Computed values

r²SCAN predicts that ZrTaPtGe₂ (space group Cm, no. 8) has a volume of 17 Å³/atom.
rev-vdW-DF2 predicts that an atomically thin sheet of Sn₂SSe (space group Pmc2₁, no. 26) (thickness of 2 layers) (remark: doubtful) has an ionization energy of 4.6 eV.
GGA-PBEsol predicts that a neutral tin vacancy (VSn) (next to 2 Au, 3 Cu, 1 In and 3 Sn) in Au₂Cu₃InSn₆ (space group Cm, no. 8) (36-atom host supercell) has a density of states within about 0.4 eV of the Fermi level of 0.388 states/eV per atom.
MS-PBEl gives the (010) surface of Ba2SiO2S2 (space group P21/m) (12.1 Å film) an ionization energy of 5.3 eV.